HISS run on monoclinic HfO₂, Sn–vacancy defect pair (Sn_Hf–V_O), O site with 3 Hf ligands, mean bond length 2.08 Å, net spin moment 0 μB when the charge is 0 and 1 μB when it is -1 finished: ΔQ (0/-1) = 3.62 amu^½ Å, peak atomic displacement for the 0/-1 charge-state pair = 0.38 Å